triclinic AgAu₃Hg₂O₈ (#2) by HSE12 -> calculated E_gap 2.21 eV
LiAgSc2Se4 (I-4) by GGA-PBEsol -> Debye characteristic temperature from elastic data 152.4 K
Ti4NbAl11 (P4mm), Ta substituting for Nb, 1 in 4 by HSE -> density of states within about 0.4 eV of the Fermi energy 0.311 states/eV per atom
orthorhombic Sc₃Ge₄ (#63), neutral interstitial Ge (Geᵢ), 42-atom cell by GGA-PBEsol -> density of states within about 0.4 eV of the Fermi energy 0.369 states/eV per atom
orthorhombic SrCu₂O₃ (#65), Ti replacing Sr (TiSr), 1 in 6 by r²SCAN (remark: doubtful: the cells may be in different spin or electronic states, so their differences needn't come from the stated change) -> density of states within about 0.4 eV of the Fermi energy 0.182 states/eV per atom, net spin magnetisation per cell 4 Bohr magnetons
tetragonal Ti₂NbCN₂ (#139) by OFR2 -> density of states within about 0.4 eV of the Fermi energy 0.385 states/eV per atom
Zr4TiC4N (Imm2) by r²SCAN -> enthalpy of formation -1.25 eV atom⁻¹
CoSn2 (I4/mcm), (100) surface, 9.4 Å film by r2SCAN+rVV10 -> density of states within about 0.2 eV of the Fermi energy 0.663 states/eV per atom